Computed values

Task: estimate the HSE06 result for Ca3Pd2Au in P4/mmm.
Answer: volume 22.9 Å^3/atom

Task: estimate the mBEEF result for Zn2SiO4 in No. 121 (uniaxial strain ∥ [001]: -0.5%).
Answer: E(ε) − E(0) 0.080 meV atom⁻¹ and applied uniaxial stress (σ > 0 for tension) -0.150 GPa